At the r²SCAN level, monoclinic Mg$_{4}$Pd$_{6}$BiSb in No. 12 shows a calculated E$_{g}$ of 0.00 eV.